Relaxed structures from a DFT study of the aqueous cleavage of the Si-O bond of Si(OH)2F-OSi(OH)3 (a cluster model of SiO2) by HF2⁻ with NH4⁺; 3 further explicit waters, its parts already together

They can include metastable forms and fragments. Learned potentials proposed many of the starting structures.

An intermediate (3 F, 16 H, 1 N, 9 O and 2 Si atoms, singlet), relaxed in B3LYP-D4 in a continuum of water:
31
pbc="F F F"
O 2.476 -0.767 -1.104
Si 1.292 0.34 -0.953
O -0.009 -0.075 -1.874
O 1.834 1.801 -1.465
O 0.855 0.592 0.574
Si -0.189 0.261 1.82
O -1.79 -0.081 1.46
O 0.41 0.321 3.372
F 0.128 -1.443 1.729
F -0.58 1.951 1.96
F -2.031 1.356 -1.963
N 0.571 3.756 0.202
O -2.705 -2.251 0.078
O -0.72 -2.567 -1.763
O 1.439 -3.035 -0.018
H 2.268 -1.669 -0.753
H -0.294 -1.054 -1.882
H 2.097 1.932 -2.389
H -2.362 0.698 1.407
H 0.742 -0.529 3.693
H -1.23 0.782 -1.93
H 1.206 4.397 0.691
H -0.15 4.304 -0.28
H 1.103 3.192 -0.49
H 0.123 3.113 0.889
H -2.401 -1.458 0.586
H -3.552 -1.99 -0.314
H 0.013 -2.954 -1.237
H -1.477 -2.508 -1.124
H 1.92 -3.804 0.322
H 1.01 -2.609 0.755

The reactants' complex (3 F, 16 H, 1 N, 9 O and 2 Si atoms, singlet), relaxed in B3LYP-D4 in a continuum of water:
31
pbc="F F F"
O -2.095 2.029 -0.192
Si -1.722 0.464 -0.386
O -0.723 0.179 -1.657
O -3.136 -0.299 -0.633
O -0.982 -0.114 0.963
Si 0.029 -1.226 1.563
O -0.289 -2.709 1.011
O 1.584 -0.798 1.35
F -0.155 -1.225 3.159
F -0.102 3.784 -0.134
F 2.008 2.859 -0.042
N 2.467 1.754 2.397
O -2.363 -2.936 -0.656
O 1.881 0.423 -1.006
O -1 -2.304 -2.894
H -1.365 2.694 -0.163
H 2.011 1.368 -0.728
H -3.077 -1.284 -0.637
H -1.087 -2.864 0.431
H 1.818 -0.447 0.445
H 0.255 0.288 -1.515
H 2.322 2.278 1.5
H 3.442 1.836 2.703
H 1.852 2.131 3.126
H 2.231 0.758 2.223
H -1.934 -2.888 -1.552
H 0.872 3.36 -0.093
H 2.567 0.224 -1.661
H -2.915 -3.733 -0.65
H -0.882 -1.384 -2.562
H -1.515 -2.214 -3.711
